Calculated properties

C5H4NBr3 in C2/m; r2SCAN+rVV10 shifted to the HSE06 gap; refractive index for 589 nm light polarised parallel to the b-axis: 1.66; index of refraction at 589 nm for light polarized 39° from the c-axis: 1.94; n(589 nm) at 35° from the a axis: 2.12
CuPdIrS4 in No. 74; r2SCAN; elastic shear modulus: 47.0 GPa; Young's modulus of elasticity: 124 GPa; Poisson ratio: 0.32; crystallographic density D_x: 6.72 g/cc; incompressibility K: 114 GPa; universal elastic anisotropy index: 0.05
VNi8 in I4/mmm; r2SCAN; elastic stiffness C11: 388 GPa; elastic stiffness C12: 104 GPa; elastic stiffness C13: 186 GPa; elastic stiffness C33: 308 GPa; elastic stiffness C44: 149 GPa; elastic stiffness C66: 67.5 GPa
LiN3 in C2/m; r2SCAN; elastic stiffness C46: -3.4 GPa